First-principles data

amorphous InGaZnO4 of low density (5.24 g/cm³), O vacancy (charge +1; the missing O was bonded to 2 In and 1 Zn; nearest metals Zn at 1.9 Å, In at 2.3 Å, In at 2.5 Å, Ga at 3.1 Å and Ga at 3.8 Å); HSE06 (remark: not checked against measurements; a learned potential made the glass); energy relative to the mean of the two neighbouring charge states (positive if this form is never stable) 0.86 eV
a-InGaZnO (In:Ga:Zn = 1:2:1), O vacancy (charge +1; the missing O was bonded to 3 In; nearest metals In at 2.0 Å, In at 2.2 Å, In at 2.8 Å, Ga at 3.3 Å and Ga at 3.9 Å); HSE06 (remark: not checked against measurements; a learned potential made the glass); energy relative to the mean of the two neighbouring charge states (positive if this form is never stable) 0.02 eV
a-InGaZnO (In:Ga:Zn = 1:4:1), O vacancy (charge +1; the missing O was bonded to 3 Ga; nearest metals Ga at 1.7 Å, Ga at 2.1 Å, Ga at 2.4 Å, Ga at 3.4 Å and In at 3.6 Å); HSE06 (remark: not checked against measurements; a learned potential made the glass); energy relative to the mean of the two neighbouring charge states (positive if this form is never stable) 0.82 eV
gallium zinc oxide (amorphous, 1 Ga per 1 Zn), O vacancy (charge +1; the missing O was bonded to 2 Ga and 1 Zn; nearest metals Zn at 1.9 Å, Ga at 2.1 Å, Ga at 2.3 Å, Ga at 3.2 Å and Zn at 3.2 Å); HSE06 (remark: not checked against measurements; a learned potential made the glass; it may ionize in a larger cell); energy relative to the mean of the two neighbouring charge states (positive if this form is never stable) 1.04 eV
gallium zinc oxide (amorphous, 5 Ga per 1 Zn), O vacancy (charge +1; the missing O was bonded to 2 Ga and 1 Zn; nearest metals Ga at 1.6 Å, Ga at 1.7 Å, Zn at 2.2 Å, Ga at 2.9 Å and Ga at 3.2 Å); HSE06 (remark: not checked against measurements; a learned potential made the glass); energy relative to the mean of the two neighbouring charge states (positive if this form is never stable) 0.97 eV
indium gallium oxide (amorphous, 1 In per 5 Ga), O vacancy (charge +1; the missing O was bonded to 3 Ga; nearest metals Ga at 1.7 Å, Ga at 1.9 Å, Ga at 2.2 Å, Ga at 3.4 Å and Ga at 3.5 Å); HSE06 (remark: not checked against measurements; a learned potential made the glass); energy relative to the mean of the two neighbouring charge states (positive if this form is never stable) 1.13 eV
a-InGaZnO (In:Ga:Zn = 1:3:6), O vacancy holding one H (charge 0; as H on metal; the missing O was bonded to 1 In and 2 Zn; nearest metals Zn at 1.8 Å, In at 2.2 Å, Zn at 2.5 Å, Zn at 2.8 Å and Zn at 3.0 Å); HSE06 (remark: not checked against measurements; a learned potential made the glass; it may ionize in a larger cell); energy relative to the mean of the two neighbouring charge states (positive if this form is never stable) 0.55 eV
a-InGaZnO (In:Ga:Zn = 3:2:1), O vacancy (charge +1; the missing O was bonded to 3 In; nearest metals In at 2.1 Å, In at 2.2 Å, In at 2.3 Å, Ga at 3.0 Å and Ga at 3.4 Å); HSE06 (remark: not checked against measurements; a learned potential made the glass; it may ionize in a larger cell); energy relative to the mean of the two neighbouring charge states (positive if this form is never stable) 1.00 eV
non-crystalline Ga2O3, O vacancy (charge +1; the missing O was bonded to 3 Ga; nearest metals Ga at 1.9 Å, Ga at 2.0 Å, Ga at 2.2 Å, Ga at 3.1 Å and Ga at 3.3 Å); HSE06 (remark: not checked against measurements; a learned potential made the glass); energy relative to the mean of the two neighbouring charge states (positive if this form is never stable) 0.38 eV
a-InGaZnO (In:Ga:Zn = 4:1:1), O vacancy (charge +1; the missing O was bonded to 1 In, 1 Ga and 2 Zn; nearest metals Ga at 1.7 Å, Zn at 2.3 Å, In at 2.4 Å, Zn at 2.5 Å and Zn at 3.3 Å); HSE06 (remark: not checked against measurements; a learned potential made the glass; it may ionize in a larger cell); energy relative to the mean of the two neighbouring charge states (positive if this form is never stable) 0.57 eV
gallium zinc oxide (amorphous, 2 Ga per 1 Zn), O vacancy holding one H (charge 0; as H on metal; the missing O was bonded to 2 Ga and 1 Zn; nearest metals Zn at 1.9 Å, Ga at 2.0 Å, Ga at 2.5 Å, Ga at 2.7 Å and Ga at 3.2 Å); HSE06 (remark: not checked against measurements; a learned potential made the glass); energy relative to the mean of the two neighbouring charge states (positive if this form is never stable) 1.29 eV
a-InGaZnO (In:Ga:Zn = 5:1:6), O vacancy (charge +1; the missing O was bonded to 1 In, 1 Ga and 2 Zn; nearest metals Ga at 1.9 Å, In at 2.0 Å, Zn at 2.0 Å, Zn at 2.8 Å and Zn at 2.9 Å); HSE06 (remark: not checked against measurements; a learned potential made the glass; it may ionize in a larger cell); energy relative to the mean of the two neighbouring charge states (positive if this form is never stable) 0.05 eV
a-InGaZnO (In:Ga:Zn = 1:3:2), O vacancy (charge +1; the missing O was bonded to 2 Ga and 1 Zn; nearest metals Ga at 1.9 Å, Ga at 1.9 Å, Zn at 2.8 Å, Ga at 3.2 Å and Ga at 3.3 Å); HSE06 (remark: not checked against measurements; a learned potential made the glass); energy relative to the mean of the two neighbouring charge states (positive if this form is never stable) 1.43 eV
indium zinc oxide (amorphous, 5 In per 1 Zn), O vacancy (charge +1; the missing O was bonded to 4 In; nearest metals In at 1.9 Å, In at 2.1 Å, In at 2.4 Å, In at 2.9 Å and In at 3.7 Å); HSE06 (remark: not checked against measurements; a learned potential made the glass; it may ionize in a larger cell); energy relative to the mean of the two neighbouring charge states (positive if this form is never stable) 0.47 eV
indium zinc oxide (amorphous, 1 In per 5 Zn), O vacancy (charge +1; the missing O was bonded to 3 In; nearest metals In at 2.0 Å, In at 2.0 Å, In at 2.2 Å, Zn at 3.2 Å and Zn at 3.2 Å); HSE06 (remark: not checked against measurements; a learned potential made the glass; it may ionize in a larger cell); energy relative to the mean of the two neighbouring charge states (positive if this form is never stable) 0.61 eV
indium zinc oxide (amorphous, 1 In per 1 Zn), O vacancy (charge +1; the missing O was bonded to 4 In; nearest metals In at 2.1 Å, In at 2.3 Å, In at 2.4 Å, In at 2.4 Å and Zn at 3.3 Å); HSE06 (remark: not checked against measurements; a learned potential made the glass; it may ionize in a larger cell); energy relative to the mean of the two neighbouring charge states (positive if this form is never stable) 0.84 eV